crystal  space group  case  functional  remark  result
amorphous indium zinc oxide with an atomic In:Zn ratio of 2:1  -  O atom (of a hydroxyl; neighbours Zn at 2.04 Å (which has 4 O), In at 2.21 Å (6 O), In at 2.27 Å (5 O); H at 0.981 Å; 0.98 Å from the defect) at interstitial H (charge +1; as a hydroxyl; nearest metals Zn at 2.4 Å, Zn at 2.5 Å, In at 2.6 Å, In at 2.7 Å and In at 2.9 Å)  HSE06 ΔSCF on r2SCAN geometries  a learned potential made the glass; without the cell's charged background, about 0.2 eV higher per unit of positive charge  ΔEB(O 1s) with respect to the pristine-film O average 2.30 eV
alpha-quartz silicon(IV) oxide  No. 154  boron-for-silicon substitution, charge -1, atom: O with 1 B at 1.47 Å and 1 Si at 1.58 Å, 1.5 Å from the defect  PBEsol ΔSCF on r2SCAN geometries  such values missed their lab check  change in oxygen 1s binding energy from its perfect-crystal value -2.05 eV
amorphous ZrO2/amorphous Al2O3 heterostructure  -  O atom (bonded to 3 Al at 1.77 to 2.04 Å and 1 Zr at 2.76 Å; 2.4 Å from the defect's centre; 1.6 Å into the amorphous Al2O3 from the interface) at an O vacancy (charge +2; 0.3 Å into the amorphous Al2O3 from the interface) in a stack  r2SCAN ΔSCF on HSE06 geometries  atoms' shifts narrowly missed their lab check; one small model of the interface; includes a wider rearrangement of the stack; atoms move off their sites; the defect has rebonded away from its first site; not converged with the cell's size  defect-induced shift in the O 1s binding energy of the same atom 0.31 eV
amorphous InGaZnO4 of low density (5.53 g/cm³)  -  O atom (neighbours In at 2.03 Å (which has 6 O), In at 2.04 Å (5 O), In at 2.07 Å (5 O); 2.66 Å from the defect) at interstitial H (charge -1; as H on metal; nearest metals In at 1.8 Å, In at 2.1 Å, Zn at 2.9 Å, In at 3.4 Å and In at 3.5 Å)  LAK ΔSCF on r2SCAN geometries  not checked against measurements; a learned potential made the glass; usually not the lowest form at this charge; without the cell's charged background, about 0.2 eV higher per unit of positive charge  ΔEB(O 1s) with respect to the pristine-film O average -0.97 eV
orthorhombic Hf0.5Zr0.5O2(100) on amorphous SiO2  -  O atom (bonded to 1 Si at 1.60 Å and 1 Zr at 2.04 Å with an angle of 103°; 0.9 Å into the amorphous SiO2 from the interface) in a stack  PBEsol ΔSCF on HSE06 geometries  atoms' shifts narrowly missed their lab check; one small model of the interface; the alloy is an ordered stand-in; includes this model's interface dipole  O 1s BE shift (vs. mean line inside orthorhombic Hf0.5Zr0.5O2) -0.38 eV; initial-state part of the O 1s shift (relative to the mean line inside the orthorhombic Hf0.5Zr0.5O2) -1.04 eV; final-state (screening) part of the O 1s shift (relative to the mean line inside the orthorhombic Hf0.5Zr0.5O2) 0.66 eV
monoclinic HfO2  P21/c  Zr on Hf's site next to interstitial O, charge +2, atom: O with 2 O at 1.47 to 1.50 Å and 2 Hf at 2.27 to 2.61 Å, part of the defect  PBEsol ΔSCF on r2SCAN geometries  such values missed their lab check; less sure, as charge may have moved towards the hole  ΔEB(O 1s) relative to the perfect-crystal O site average 5.18 eV
a-Al2O3-coated MoS2 monolayer  -  O atom (bonded to 3 Al at 1.79 to 1.83 Å; 3.0 Å from the defect's centre; 2.3 Å into the amorphous Al2O3 from the interface) at an O dangling bond (backed by one Al) (charge +1; 0.2 Å into the amorphous Al2O3 from the interface) in a stack  r2SCAN ΔSCF on HSE06+D3(BJ) geometries  atoms' shifts narrowly missed their lab check; one small model of the interface; atoms move off their sites  defect-induced shift in the O 1s binding energy of the same atom -0.14 eV
a-In–Ga–Zn–O with cation ratio In:Ga:Zn = 2:2:1  -  O atom (of a hydroxyl; neighbours Ga at 1.97 Å (which has 5 O), Zn at 2.08 Å (4 O), In at 2.32 Å (3 O); H at 0.987 Å; 0.99 Å from the defect) at interstitial H (charge -1; as a hydroxyl; nearest metals Ga at 2.4 Å, Zn at 2.4 Å, Ga at 2.6 Å, In at 2.8 Å and Zn at 2.9 Å)  r2SCAN ΔSCF  a learned potential made the glass; it may ionize in a larger cell; metals trap two of the electrons, and in HSE06 such forms are almost never as stable as charge +1; without the cell's charged background, about 0.2 eV higher per unit of positive charge  ΔEB(O 1s) with respect to the pristine-film O average 1.71 eV
a-In–Ga–Zn–O with cation ratio In:Ga:Zn = 4:1:1  -  O atom (neighbours Ga at 1.86 Å (which has 4 O), In at 2.06 Å (6 O), In at 2.17 Å (6 O); 3.73 Å from the defect) at an O vacancy holding one H (charge -1; as H on metal; the missing O was bonded to 3 In and 1 Ga; nearest metals In at 1.6 Å, In at 1.7 Å, In at 2.5 Å, In at 3.3 Å and In at 3.4 Å)  HSE06 ΔSCF on r2SCAN geometries  not checked against measurements; a learned potential made the glass; it may ionize in a larger cell; metals trap two of the electrons, and in HSE06 such forms are almost never as stable as charge +1; without the cell's charged background, about 0.2 eV higher per unit of positive charge  ΔEB(O 1s) with respect to the pristine-film O average -0.43 eV
β-trisilicon tetranitride  No. 176  aluminum-for-silicon substitution paired with oxygen in an interstitial position, charge -1, atom: O with 1 N at 1.51 Å and 1 Al at 1.88 Å, part of the defect  HSE06 ΔSCF on r2SCAN geometries  such values missed their lab check  O 1s core-level shift with respect to O_N in the +1 charge state -3.64 eV
a-In–Ga–Zn–O with cation ratio In:Ga:Zn = 3:2:1  -  O atom (neighbours Ga at 1.81 Å (which has 4 O), In at 2.15 Å (6 O), In at 2.16 Å (4 O); 2.86 Å from the defect) at an O vacancy holding one H (charge -1; as H on metal; the missing O was bonded to 2 In, 1 Ga and 1 Zn; nearest metals Ga at 2.1 Å, In at 2.1 Å, Zn at 2.4 Å, In at 2.5 Å and In at 3.6 Å)  HSE06 ΔSCF on r2SCAN geometries  not checked against measurements; a learned potential made the glass; metals trap two of the electrons, and in HSE06 such forms are almost never as stable as charge +1; includes a lasting rearrangement of the glass; without the cell's charged background, about 0.2 eV higher per unit of positive charge  ΔEB(O 1s) with respect to the pristine-film O average -0.56 eV
sinoite (disilicon dinitride oxide)  -  boron-for-silicon substitution, charge -1, atom: O with 1 B at 1.48 Å and 1 Si at 1.60 Å, 1.5 Å from the defect  PBEsol ΔSCF on r2SCAN geometries  such values missed their lab check  change in oxygen 1s binding energy from its perfect-crystal value -1.47 eV
amorphous In2O3  -  O atom (of a hydroxyl; neighbours In at 2.24 Å (which has 5 O), In at 2.31 Å (6 O), In at 2.44 Å (5 O); H at 0.972 Å; 0.97 Å from the defect) at interstitial H (charge -1; as a hydroxyl; nearest metals In at 2.6 Å, In at 2.7 Å, In at 2.7 Å, In at 3.2 Å and In at 3.2 Å)  r2SCAN ΔSCF  a learned potential made the glass; it may ionize in a larger cell; metals trap two of the electrons, and in HSE06 such forms are almost never as stable as charge +1; includes a lasting rearrangement of the glass; without the cell's charged background, about 0.2 eV higher per unit of positive charge  ΔEB(O 1s) with respect to the pristine-film O average 1.69 eV
α-aluminum(III) oxide  -  carbon-for-aluminum substitution paired with a gallium-for-aluminum substitution, charge +1, atom: O with 1 C at 1.30 Å and 1 Al at 2.00 Å, 1.3 Å from the defect  r2SCAN ΔSCF  such values missed their lab check  change in oxygen 1s binding energy from its perfect-crystal value 2.78 eV; initial-state O 1s binding-energy shift with respect to the pristine crystal 2.90 eV; final-state contribution to the O 1s core-level shift relative to the perfect crystal -0.12 eV
amorphous In-Ga-Zn oxide (In:Ga:Zn = 2:1:1)  -  O atom (of a hydroxyl; neighbours Ga at 1.95 Å (which has 4 O), Zn at 2.08 Å (4 O), Zn at 2.10 Å (5 O); H at 0.992 Å; 0.99 Å from the defect) at interstitial H (charge -1; as a hydroxyl; nearest metals Ga at 2.3 Å, Ga at 2.4 Å, Zn at 2.6 Å, Zn at 2.6 Å and Zn at 2.6 Å)  r2SCAN ΔSCF  a learned potential made the glass; it may ionize in a larger cell; metals trap two of the electrons, and in HSE06 such forms are almost never as stable as charge +1; without the cell's charged background, about 0.2 eV higher per unit of positive charge  ΔEB(O 1s) with respect to the pristine-film O average 1.56 eV
β-gallium sesquioxide  -  silicon-for-gallium substitution paired with hydrogen in an interstitial position, charge 0, on the Ga site with 4 O at 1.84 to 1.87 Å, atom: O with 1 Si at 1.73 Å and 3 Ga at 2.06 to 2.26 Å, 1.7 Å from the defect  HSE06 ΔSCF on r2SCAN geometries  such values missed their lab check  ΔEB(O 1s) relative to the same site in the perfect lattice 0.02 eV; ΔEB(O 1s) relative to the perfect-crystal O site average 0.12 eV
pristine NiSi(010) in the Pnma setting with b as the smallest lattice parameter  -  O atom (bonded to H and C, and to Si of the surface) of intact adsorbed MeOH, coverage = 0.89/nm2  RPBE ΔSCF on r2SCAN+rVV10 geometries  not checked against measurements; the thin slab distorts; the surface is metastable, as it has a lower form  core-level O 1s binding-energy shift (relative to O bonded to H and C in gaseous MeOH, after adding the adsorbate-free surface's work function) -0.53 eV
HfO2/SiO2 on Si(001)  -  O atom (bonded to 2 Si at 1.65 to 1.66 Å with an angle of 139°; 2.6 Å from the defect's centre; 2.9 Å into the amorphous SiO2 from the Si/SiO2 interface at the channel's upper face) at an O vacancy (charge 0; 2.2 Å into the amorphous SiO2 from the Si/SiO2 interface at the channel's upper face) in a stack  PBEsol ΔSCF on HSE06 geometries  atoms' shifts narrowly missed their lab check; one small model of the interface  EB(O 1s) − mean EB(O 1s, interior of defect-free a-SiO2 on the upper channel face) -0.36 eV; initial-state part of the O 1s shift (relative to the mean line inside the amorphous SiO2 on the channel's upper face without the defect) -0.11 eV; final-state (screening) part of the O 1s shift (relative to the mean line inside the amorphous SiO2 on the channel's upper face without the defect) -0.25 eV
(001)Si/SiO2 structure (model no. 2)  -  O atom (bonded to 2 Si at 1.62 to 1.63 Å with an angle of 149°; 3.3 Å from the defect's centre; 0.6 Å into the amorphous SiO2 from the interface) at a Si dangling bond (backed by three Si, a centre of the Pb family) (charge 0; spin moment 1 μB; 1.1 Å into the Si from the interface) in a stack  r2SCAN ΔSCF on HSE06 geometries  atoms' shifts narrowly missed their lab check; one small model of the interface; the mean of any spin-split line  O 1s BE shift (reference: mean peak position inside the amorphous SiO2, defect absent) -1.05 eV
TiN(001)/HfO2(010)/TiN(001) heterostructure with HfO2 in the monoclinic phase  -  O atom (bonded to 3 Hf at 1.99 to 2.15 Å; 2.6 Å from the defect's centre; 4.1 Å into the monoclinic HfO2(010) from the electrode's outer plane) at interstitial N (2.1 Å into the monoclinic HfO2(010) from the electrode's outer plane) in a stack  r2SCAN ΔSCF  atoms' shifts narrowly missed their lab check; one small model of the interface; the stack has a lower, rebuilt form; includes a wider rearrangement of the stack; atoms move off their sites  defect-induced shift in the O 1s binding energy of the same atom -0.99 eV
a-In–Ga–Zn–O with cation ratio In:Ga:Zn = 5:1:6  -  O atom (neighbours Ga at 1.86 Å (which has 4 O), Zn at 1.99 Å (4 O), Zn at 2.00 Å (5 O), In at 2.42 Å (6 O); 2.08 Å from the defect) at an O vacancy (charge +2; the missing O was bonded to 2 In and 2 Zn; nearest metals Zn at 2.3 Å, In at 2.4 Å, Zn at 2.5 Å, In at 2.6 Å and Zn at 3.0 Å)  HSE06 ΔSCF on r2SCAN geometries  not checked against measurements; a learned potential made the glass; without the cell's charged background, about 0.2 eV higher per unit of positive charge  ΔEB(O 1s) with respect to the pristine-film O average 0.56 eV
hydrogen-passivated Si(100)-2×1 surface with a single H on every dimer atom  -  O atom (in COS; bonded to C) of reacted COS (inserted into a surface Si-Si bond), coverage = 0.85/nm2  PBEsol ΔSCF on r2SCAN+rVV10 geometries  not checked against measurements; other products may be lower; less sure, as electrons probably drifted into a level that the hole pulls down  O 1s core-level shift (CLS) from the line of O bound to C in gas-phase COS -4.64 eV
bare RuAl(110)  -  O atom (bonded to H and C, and to Ru of the surface) of intact adsorbed HCOOH, coverage 1.00 per nm²  PBEsol ΔSCF on r2SCAN+rVV10 geometries  not checked against measurements; at best metastable, as a reacted form is lower  O 1s CLS with the bare substrate's work function added, vs. gaseous HCOOH (O site bonded to H and C) -2.57 eV
a-In–Ga–Zn–O with cation ratio In:Ga:Zn = 2:1:2  -  O atom (of a hydroxyl; neighbours Zn at 1.94 Å (which has 4 O), Zn at 2.03 Å (4 O), In at 2.43 Å (6 O); H at 0.973 Å; 0.97 Å from the defect) at interstitial H (charge -1; as a hydroxyl; nearest metals Zn at 2.3 Å, In at 2.5 Å, Zn at 2.5 Å, In at 2.6 Å and Ga at 2.7 Å)  LAK ΔSCF on r2SCAN geometries  a learned potential made the glass; it may ionize in a larger cell; metals trap two of the electrons, and in HSE06 such forms are almost never as stable as charge +1; includes a lasting rearrangement of the glass; without the cell's charged background, about 0.2 eV higher per unit of positive charge  ΔEB(O 1s) with respect to the pristine-film O average 1.04 eV
SiO2/4H-SiC stack with (0001) and (000-1) interfaces  -  O atom (bonded to 2 Si at 1.63 to 1.64 Å with an angle of 148°; 5.5 Å into the amorphous SiO2 from the interface at the Si face (0001) of 4H-SiC) in a stack  r2SCAN ΔSCF on HSE06 geometries  atoms' shifts narrowly missed their lab check; one small model of the interface  core-level shift (CLS) of O 1s from its mean binding energy at interior sites of the amorphous SiO2 0.12 eV
hydroxylated wurtzite ZnO(0001), with 5.6 bridging OH per nm²  -  O atom (in C2H5O3Zn; bonded to O and C) of the adsorbed product of the step O-ZnEt* + O3 → O-Zn(CH2CH2-OOOH)* (earlier: ZnEt2 binds at O-H and loses Et as C2H6), coverage 0.92 per nm²  r2SCAN ΔSCF on r2SCAN+rVV10 geometries  not checked against measurements; the slab has an unscreened polarization field; the product may have lower forms; less sure, as electrons probably drifted into a level that the hole pulls down  O 1s binding energy minus that of O bonded to O in gaseous O3 -4.74 eV; O 1s binding-energy shift due to final-state effects (relative to O bonded to O in O3 gas) -2.48 eV
a-In–Ga–Zn–O with cation ratio In:Ga:Zn = 10:1:1  -  O atom (of a hydroxyl; neighbours In at 2.15 Å (which has 6 O), In at 2.27 Å (5 O), In at 2.48 Å (6 O); H at 0.969 Å; 0.97 Å from the defect) at interstitial H (charge -1; as a hydroxyl; nearest metals In at 2.6 Å, Ga at 2.7 Å, In at 2.7 Å, In at 2.7 Å and In at 2.8 Å)  LAK ΔSCF on r2SCAN geometries  a learned potential made the glass; it may ionize in a larger cell; metals trap two of the electrons, and in HSE06 such forms are almost never as stable as charge +1; without the cell's charged background, about 0.2 eV higher per unit of positive charge  ΔEB(O 1s) with respect to the pristine-film O average 1.87 eV
amorphous Al2O3/amorphous InGaZnO4 heterostructure  -  O atom (bonded to 4 Al at 1.85 to 1.98 Å; 4.0 Å from the defect's centre; 1.1 Å into the amorphous Al2O3 from the interface) at an O vacancy (charge +2; 5.1 Å into the amorphous Al2O3 from the interface) in a stack  HSE06 ΔSCF  atoms' shifts narrowly missed their lab check; one small model of the interface; includes a wider rearrangement of the stack; the band offset between the layers probably has the wrong sign; not converged with the cell's size  O 1s BE shift (reference: mean peak position inside the amorphous InGaZnO4, defect absent) 2.32 eV
Ir(111)-(2×2)-O (θ = 1/4, fcc sites)  -  O atom (in C10H10Co2O4; bonded to C; O-C 1.15 Å; one of 2 alike) of reacted dicobalt hexacarbonyl tert-butylacetylene (split into C10H10Co2O4 (on Ir), CO (on Ir and O) and CO2 (with O from the slab, with no bond to the surface)), coverage = 0.98/nm2  PBEsol ΔSCF on r2SCAN+rVV10 geometries  not checked against measurements; other products may be lower  core-level O 1s binding-energy shift (relative to O bonded to C in gaseous CCTBA, after adding the adsorbate-free surface's work function) -1.80 eV
amorphous In-Ga-Zn oxide (In:Ga:Zn = 1:2:1)  -  O atom (of a hydroxyl; neighbours Ga at 1.85 Å (which has 4 O), In at 2.13 Å (5 O); H at 0.999 Å; 1.0 Å from the defect) at interstitial H (charge -1; as a hydroxyl; nearest metals Ga at 2.5 Å, Ga at 2.6 Å, Ga at 2.6 Å, In at 2.7 Å and Ga at 3.4 Å)  HSE06 ΔSCF on r2SCAN geometries  a learned potential made the glass; metals trap two of the electrons, and in HSE06 such forms are almost never as stable as charge +1; includes a lasting rearrangement of the glass; without the cell's charged background, about 0.2 eV higher per unit of positive charge  ΔEB(O 1s) with respect to the pristine-film O average 1.08 eV
tetragonal strontium titanium trioxide  No. 140  hydrogen in an interstitial position, charge +1, atom: O with 1 H at 0.97 Å, 2 Ti at 2.11 Å and 4 Sr at 2.65 to 3.03 Å, 1.0 Å from the defect  r2SCAN ΔSCF  such values missed their lab check  ΔEB(O 1s) relative to the same site in the perfect lattice 2.15 eV; ΔEB(O 1s) relative to the perfect-crystal O site average 2.14 eV; initial-state contribution to the O 1s core-level shift relative to the same site in the perfect crystal 1.20 eV; core-hole screening component of the oxygen 1s XPS chemical shift vs. the same crystallographic site in the defect-free crystal 0.95 eV
a-SiO2-coated a-InGaZnO4 (model structure 2)  -  O atom (bonded to 2 Si at 1.67 to 1.71 Å and 1 Zn at 2.21 Å; 0.5 Å into the amorphous SiO2 from the interface) in a stack  HSE06 ΔSCF  atoms' shifts narrowly missed their lab check; one small model of the interface; includes this model's interface dipole  core-level shift (CLS) of O 1s from its mean binding energy at interior sites of the amorphous InGaZnO4 2.26 eV